DFT results

SmCd2Ga2 (space group No. 139)
functional: r2SCAN
remark: 4f levels left out
calculated band-gap energy: 0.00 eV